DFT results

With HSE, we obtain for epsilon-niobium(III) nitride (under 6 GPa) a calculated VBM–CBM gap of 0.0 eV. In the lab, NbN (phase not stated) at ambient pressure shows a band gap of 0 eV (a metal, no gap).
With DD-RSH-CAM, we obtain for Mg2GeO4 (Fd-3m) (at 7.5 GPa) a calculated VBM–CBM gap of 7.6 eV. Experiment gives Mg2GeO4 (spinel, Fd-3m) an optical gap of 5.1 eV (film, spectroscopic ellipsometry).
Calculations on CaAgAsS4 (I-4) (I-4 order with 100% unlike pairs) with GGA-PBEsol (remark: doubtful: the cells may differ in a second way, such as a distortion that only some of them made, so their differences needn't come from the stated change) yield a calculated VBM–CBM gap of 1.5 eV.
With PET-OMat-S (machine-learned potential), we obtain for SiSbTe3 (Cm) (remark: doubtful: it includes the strain energy of another functional's geometry) an energy measured from that of the Cm ordering with an unlike-pair fraction of 33% of -0.171 meV per atom.
Calculations on NaLiGaSbS4 (P2/m) with HSE yield an enthalpy of formation of -0.8 eV atom⁻¹.
With GGA-PBEsol, we obtain for ScMnCu2 (P4/mmm) an enthalpy of formation of 0.0 eV atom⁻¹.
With GGA-PBEsol, we obtain for CdFe3O4 (R-3m) a volumetric mass density of 6.841 g/cm³, a mean distance to the closest neighbouring atom of 2.189 angstrom, a lattice parameter along the a axis of 6.004 angstrom, a lattice parameter c of 8.024 angstrom and a Fe-site bond length averaged over the 6 nearest neighbours of 2.189 angstrom.
With optPBE-vdW, we obtain for plumbic oxide (I4_1/amd) (+3% biaxial strain parallel to (100), zero out-of-plane strain) a mean density of states in a window of roughly ±0.2 eV centred on EF of 0.766 states/eV per atom, a strain energy Es of 17.06 meV per atom and an average in-plane normal stress (+ tensile, − compressive) of 5.271 GPa.
With GGA-PBEsol, we obtain for ZrPt2In (P4_2/mmc) a mean density of states in a window of roughly ±0.4 eV centred on EF of 0.652 states/eV per atom, a highest phonon frequency at q = 0 for the cell used in the calculation of 226.8 1/cm and an energy relative to the Fm-3m ordering of 110.8 meV per atom.
With PBEsol+SOC, we obtain for potassium hexafluoroiridate(V) (R-3m) a net magnetization of 0.1 μ_B/atom.
With vdW-DF2, we obtain for CrMn2Ir3 (Amm2) a calculated VBM–CBM gap of 0.0 eV.
With optB88-vdW, we obtain for YGe3 (Cmcm) (+2% biaxial strain parallel to (100)) a calculated VBM–CBM gap of 0.0 eV.